Relaxed structures from a DFT study of these cases:
- bulk wurtzite Al0.67Sc0.33N; ordered alloy with zigzag chains of the rarer cation, stress-free
- bulk rock-salt TaN; stress-free
- a shorted capacitor of wurtzite Al0.67Sc0.33N (0001) between Ta-ended TaN(111) electrodes; 8 cation planes thick, ordered alloy with zigzag chains of the rarer cation, rock-salt TaN strained to fit the film, abrupt single-domain model

They can include metastable forms, forms that only their symmetry keeps from distorting, and reference structures, such as a clean host or a free molecule. Many lattices were held, and may come from another functional. Learned potentials proposed many of the starting structures, and made any amorphous part.

A periodic stack of film and electrode (32 Al, 66 N, 16 Sc and 24 Ta atoms), relaxed in r2SCAN+rVV10 with its third lattice vector free:
138
Lattice="5.6364 0 0 0 9.8101 0 1.3419 -1.5771 29.3214" pbc="T T T"
Al 0.084 3.266 -0.002
Al 0.104 6.545 0.011
Al 2.929 8.113 0.001
N 2.979 1.802 1.872
N 0.164 3.152 1.874
N 0.174 6.641 1.892
N 2.983 7.995 1.884
N 5.569 0.003 2.087
N 2.781 4.898 2.11
Sc 2.02 -0.007 2.318
Al 4.771 8.122 2.446
Al 4.762 1.684 2.455
Al 1.945 3.228 2.484
Sc 4.847 4.9 2.482
Al 1.951 6.569 2.495
N 4.682 1.793 4.343
N 4.69 8.013 4.34
N 1.858 3.118 4.364
N 1.867 6.677 4.373
N 2.108 -0.006 4.532
N 4.918 4.901 4.623
Sc 5.65 -0.003 4.802
Al 2.908 1.672 4.937
Sc 2.814 4.896 4.88
Al 2.915 8.128 4.938
Al 5.727 3.205 4.976
Al 5.73 6.597 4.971
N 2.988 1.778 6.822
N 5.809 6.694 6.846
N 2.991 8.023 6.825
N 5.807 3.107 6.851
N 5.569 -0.004 7.006
N 2.747 4.899 7.053
Sc 2.019 -0.004 7.306
Sc 4.85 4.903 7.311
Al 4.76 1.665 7.425
Al 1.948 3.208 7.434
Al 1.948 6.591 7.431
Al 4.764 8.135 7.424
N 4.686 1.772 9.311
N 1.875 3.108 9.315
N 1.872 6.69 9.314
N 4.692 8.027 9.311
N 2.105 -0.002 9.488
N 4.931 4.901 9.496
Sc 5.66 -0.004 9.802
Sc 2.838 4.9 9.775
Al 2.912 1.667 9.908
Al 5.731 3.218 9.889
Al 5.731 6.582 9.901
Al 2.912 8.135 9.894
N 2.984 1.766 11.798
N 5.805 3.116 11.772
N 5.806 6.679 11.793
N 2.984 8.036 11.774
N 5.579 -0.005 11.984
N 2.757 4.895 11.956
Sc 2.021 -0.012 12.311
Sc 4.839 4.889 12.274
Al 4.772 1.676 12.368
Al 1.943 3.225 12.361
Al 1.962 6.578 12.358
Al 4.759 8.129 12.366
N 4.697 1.792 14.249
N 1.898 6.684 14.237
N 4.667 8.023 14.241
N 1.855 3.127 14.252
N 2.1 0.003 14.532
N 4.922 4.891 14.469
Sc 5.613 -0.015 14.788
Al 2.923 1.705 14.816
Sc 2.827 4.892 14.785
Al 5.743 6.586 14.776
Al 5.726 3.216 14.89
Al 2.915 8.109 14.89
N 5.86 6.73 16.603
N 5.788 3.066 16.791
N 2.999 8.03 16.807
N 5.555 -0.02 16.934
N 2.719 4.867 16.939
Sc 2.073 0.114 17.055
Sc 4.864 5.001 17.219
Al 4.664 1.627 17.33
Al 1.909 6.572 17.311
Al 4.825 8.063 17.344
Al 1.975 3.15 17.366
N 4.094 6.468 18.78
Ta 2.758 4.893 19.419
Ta 5.825 -0.024 19.452
Ta 2.939 1.589 19.548
Ta 5.663 3.003 19.52
Ta 2.983 8.163 19.474
Ta 5.81 6.577 19.819
N 3.808 0.013 20.633
N 3.712 3.233 20.628
N 1.206 1.469 20.747
N 1.291 8.317 20.803
N 1.317 5.184 21
Ta 1.858 3.295 21.727
Ta 4.888 4.549 21.714
Ta 4.94 1.628 21.777
N 4.603 6.529 21.758
Ta 4.976 8.495 21.803
Ta 2.472 6.673 21.892
Ta 2.217 0.023 22.159
N 5.948 0.125 23.133
N 3.078 1.763 23.057
N 5.919 3.142 23.137
N 3.124 4.754 23.103
N 3.266 8.29 23.204
N 6.561 6.781 23.395
Ta 4.445 6.55 23.909
Ta 4.096 3.208 24.322
Ta 4.025 0.089 24.449
Ta 1.399 1.547 24.544
Ta 1.502 5.185 24.619
Ta 1.581 8.228 24.763
N 5.144 4.941 25.289
N 2.881 6.573 25.361
N 5.146 8.161 25.356
N 5.146 1.716 25.567
N 2.282 3.369 25.617
Ta 5.821 0.003 26.718
Ta 3.36 1.889 26.71
Ta 5.986 3.425 26.68
Ta 3.463 4.961 26.719
Ta 5.88 6.552 26.778
Ta 3.537 8.082 26.813
N 1.519 8.248 26.923
N 6.008 0.291 28.748
N 3.18 1.548 28.713
N 3.2 5.095 28.726
N 6.315 3.331 28.789
N 6.069 6.417 28.831
N 3.485 8.223 29.007
Sc 1.382 -1.553 29.105
Sc 4.232 3.327 29.238
Al 4.24 0.112 29.311
